DFT results

DFT-r2SCAN predicts that the Mn_Si substitutional defect at the Σ11 (113) symmetric [1-10]-tilt grain boundary in fluorite CoSi2 (Γ = 1/0.94 atoms/nm²) (remark: not checked against measurements) has a segregation energy at the most stable site, relative to a substitutional site in bulk CoSi2 (negative = favorable segregation) of -0.69 eV.